{"formula": "SrIBr₂", "sg": "C2/m", "xc": "r2SCAN+rVV10", "mean Bader atomic volume of strontium [Å³]": 19.3, "mean Bader atomic volume of iodine [Å³]": 47.0, "mean Bader atomic volume of bromine [Å³]": 41.4}
{"formula": "ordered Mg₀.₅Zn₁.₅IrGe", "sg": "P3m1", "xc": "r2SCAN", "mean Bader atomic volume of magnesium [Å³]": 5.6, "mean Bader atomic volume of iridium [Å³]": 23.3, "mean Bader atomic volume of zinc [Å³]": 13.8, "mean Bader atomic volume of germanium [Å³]": 16.4}
{"formula": "CuSb₂", "sg": "P-3m1", "xc": "r2SCAN+rVV10", "mean Bader atomic volume of copper [Å³]": 14.7, "mean Bader atomic volume of antimony [Å³]": 26.4}
{"formula": "HfTiTe₃", "sg": "P2₁/m", "xc": "r2SCAN+rVV10", "mean Bader atomic volume of hafnium [Å³]": 15.4, "mean Bader atomic volume of titanium [Å³]": 11.7, "mean Bader atomic volume of tellurium [Å³]": 35.1}
{"formula": "Bi₂Sn₃Te₆", "sg": "R3m", "xc": "r2SCAN+rVV10", "mean Bader atomic volume of bismuth [Å³]": 27.8, "mean Bader atomic volume of tin [Å³]": 27.2, "mean Bader atomic volume of tellurium [Å³]": 38.8}
{"formula": "AuHf₄N₃", "sg": "P6₃/mmc", "xc": "r2SCAN", "mean Bader atomic volume of gold [Å³]": 24.9, "mean Bader atomic volume of hafnium [Å³]": 12.1, "mean Bader atomic volume of nitrogen [Å³]": 12.1}
{"formula": "Au₃ZnAl", "sg": "Cmcm", "xc": "r2SCAN", "mean Bader atomic volume of gold [Å³]": 21.0, "mean Bader atomic volume of zinc [Å³]": 10.9, "mean Bader atomic volume of aluminum [Å³]": 6.6}
{"formula": "Er₂Ni₂Sn", "sg": "P4/mbm", "xc": "r2SCAN", "mean Bader atomic volume of erbium [Å³]": 15.6, "mean Bader atomic volume of nickel [Å³]": 18.2, "mean Bader atomic volume of tin [Å³]": 27.2}
{"formula": "V₁₂Rh₃Pt", "sg": "Pmmm", "xc": "r2SCAN", "mean Bader atomic volume of vanadium [Å³]": 10.9, "mean Bader atomic volume of rhodium [Å³]": 20.5, "mean Bader atomic volume of platinum [Å³]": 22.3}
{"formula": "BaPb₂Ti₂O₇", "sg": "R32", "xc": "r2SCAN", "mean Bader atomic volume of barium [Å³]": 26.9, "mean Bader atomic volume of lead [Å³]": 28.1, "mean Bader atomic volume of titanium [Å³]": 8.5, "mean Bader atomic volume of oxygen [Å³]": 18.6}
{"formula": "SrCuSn", "sg": "Imm2", "xc": "r2SCAN", "mean Bader atomic volume of strontium [Å³]": 19.6, "mean Bader atomic volume of copper [Å³]": 21.7, "mean Bader atomic volume of tin [Å³]": 32.9}
{"formula": "EuY₂TaO₇", "sg": "Cmcm", "xc": "r2SCAN", "mean Bader atomic volume of europium [Å³]": 15.4, "mean Bader atomic volume of yttrium [Å³]": 12.2, "mean Bader atomic volume of tantalum [Å³]": 9.0, "mean Bader atomic volume of oxygen [Å³]": 14.0}
{"formula": "Y₂RuAlC", "sg": "P4/mmm", "xc": "r2SCAN", "mean Bader atomic volume of yttrium [Å³]": 15.5, "mean Bader atomic volume of ruthenium [Å³]": 23.7, "mean Bader atomic volume of aluminum [Å³]": 28.2, "mean Bader atomic volume of carbon [Å³]": 12.6}
{"formula": "Ba2ScPaS6", "sg": "P21/c", "xc": "r2SCAN+rVV10", "mean Bader atomic volume of barium [Å³]": 26.9, "mean Bader atomic volume of scandium [Å³]": 10.0, "mean Bader atomic volume of protactinium [Å³]": 18.2, "mean Bader atomic volume of sulfur [Å³]": 29.7}
{"formula": "GdPdSb₂", "sg": "P4/nmm", "xc": "r2SCAN", "mean Bader atomic volume of gadolinium [Å³]": 18.4, "mean Bader atomic volume of palladium [Å³]": 19.4, "mean Bader atomic volume of antimony [Å³]": 28.9}
{"formula": "YNiPtGa", "sg": "P6₃mc", "xc": "r2SCAN", "mean Bader atomic volume of yttrium [Å³]": 14.7, "mean Bader atomic volume of nickel [Å³]": 15.6, "mean Bader atomic volume of platinum [Å³]": 24.4, "mean Bader atomic volume of gallium [Å³]": 15.6}
{"formula": "Ca2CuAuP2", "sg": "P-6m2", "xc": "r2SCAN", "mean Bader atomic volume of calcium [Å³]": 13.3, "mean Bader atomic volume of copper [Å³]": 17.2, "mean Bader atomic volume of gold [Å³]": 24.5, "mean Bader atomic volume of phosphorus [Å³]": 24.9}
{"formula": "Ba2OF2", "sg": "Ibam", "xc": "r2SCAN", "mean Bader atomic volume of barium [Å³]": 27.3, "mean Bader atomic volume of oxygen [Å³]": 18.8, "mean Bader atomic volume of fluorine [Å³]": 18.7}
{"formula": "Ca₂Cu₃AgSn₄", "sg": "P-4m2", "xc": "r2SCAN", "mean Bader atomic volume of calcium [Å³]": 15.2, "mean Bader atomic volume of copper [Å³]": 18.7, "mean Bader atomic volume of silver [Å³]": 22.6, "mean Bader atomic volume of tin [Å³]": 27.2}
{"formula": "Y₄GaCBi", "sg": "Cmcm", "xc": "r2SCAN", "mean Bader atomic volume of yttrium [Å³]": 17.6, "mean Bader atomic volume of gallium [Å³]": 43.6, "mean Bader atomic volume of carbon [Å³]": 18.3, "mean Bader atomic volume of bismuth [Å³]": 46.9}
{"formula": "Li3PaSe4", "sg": "P2/c", "xc": "r2SCAN", "mean Bader atomic volume of lithium [Å³]": 4.0, "mean Bader atomic volume of protactinium [Å³]": 19.7, "mean Bader atomic volume of selenium [Å³]": 36.5}
{"formula": "Ca₂RhSb₂", "sg": "C2/m", "xc": "r2SCAN+rVV10", "mean Bader atomic volume of calcium [Å³]": 14.7, "mean Bader atomic volume of rhodium [Å³]": 25.6, "mean Bader atomic volume of antimony [Å³]": 34.3}
{"formula": "CaLaNiO₄", "sg": "I4mm", "xc": "r2SCAN+U", "mean Bader atomic volume of calcium [Å³]": 11.8, "mean Bader atomic volume of lanthanum [Å³]": 17.5, "mean Bader atomic volume of nickel [Å³]": 7.1, "mean Bader atomic volume of oxygen [Å³]": 12.6}
{"formula": "MnCoGa₂", "sg": "P4/mmm", "xc": "r2SCAN", "mean Bader atomic volume of manganese [Å³]": 12.6, "mean Bader atomic volume of cobalt [Å³]": 12.0, "mean Bader atomic volume of gallium [Å³]": 13.3}
{"formula": "TaRuRhPd", "sg": "Pmmm", "xc": "r2SCAN", "mean Bader atomic volume of tantalum [Å³]": 12.4, "mean Bader atomic volume of ruthenium [Å³]": 15.5, "mean Bader atomic volume of rhodium [Å³]": 15.5, "mean Bader atomic volume of palladium [Å³]": 15.2}
{"formula": "RbCdAuS₂", "sg": "Pcca", "xc": "r2SCAN+rVV10", "mean Bader atomic volume of rubidium [Å³]": 28.3, "mean Bader atomic volume of cadmium [Å³]": 18.0, "mean Bader atomic volume of gold [Å³]": 27.1, "mean Bader atomic volume of sulfur [Å³]": 29.8}
{"formula": "Ca₂AgGa₃Al₄", "sg": "P-4m2", "xc": "r2SCAN", "mean Bader atomic volume of calcium [Å³]": 14.7, "mean Bader atomic volume of silver [Å³]": 26.8, "mean Bader atomic volume of gallium [Å³]": 30.0, "mean Bader atomic volume of aluminum [Å³]": 13.3}
{"formula": "RbSn₂MoF₈", "sg": "P-1", "xc": "r2SCAN+U", "mean Bader atomic volume of rubidium [Å³]": 26.7, "mean Bader atomic volume of tin [Å³]": 24.4, "mean Bader atomic volume of molybdenum [Å³]": 13.5, "mean Bader atomic volume of fluorine [Å³]": 15.2}
{"formula": "Sc₅Te₃", "sg": "P6₃/mcm", "xc": "r2SCAN", "mean Bader atomic volume of scandium [Å³]": 14.6, "mean Bader atomic volume of tellurium [Å³]": 36.3}
{"formula": "Pb6O(BO3)3F", "sg": "Pbcm", "xc": "r2SCAN", "mean Bader atomic volume of lead [Å³]": 25.2, "mean Bader atomic volume of boron [Å³]": 1.7, "mean Bader atomic volume of oxygen [Å³]": 15.3, "mean Bader atomic volume of fluorine [Å³]": 20.1}
{"formula": "Mn4P6ON12", "sg": "I-43m", "xc": "r2SCAN", "mean Bader atomic volume of manganese [Å³]": 13.0, "mean Bader atomic volume of phosphorus [Å³]": 3.3, "mean Bader atomic volume of oxygen [Å³]": 17.3, "mean Bader atomic volume of nitrogen [Å³]": 15.1}
{"formula": "Sc₃TiIr₄", "sg": "P4/mmm", "xc": "r2SCAN", "mean Bader atomic volume of scandium [Å³]": 9.6, "mean Bader atomic volume of titanium [Å³]": 8.7, "mean Bader atomic volume of iridium [Å³]": 23.1}